Calculated properties

S6TaZr2, two-dimensional crystal by DFT (PBEsol) => E_vac − EF 5.29 eV
Sc2TiZn3 (P4/mmm), (101) surface, 12.3 Å film by PET-MAD-S 1.6 (machine-learned potential) => surface energy per unit area 1.78 J m-2
Al2FeMn (I-4m2, tetragonal), (100) facet, 5.4-Å-thick slab by HSE06 hybrid DFT (remark: doubtful: it includes the strain energy of another functional's geometry) => surface energy per unit area 1.61 J m-2
Cu3AsS4 (P-43m), Pd substituting for Cu, 16.7% Pd by r2SCAN+SOC => density of states within about 0.4 eV of the Fermi energy 0.401 states/eV per atom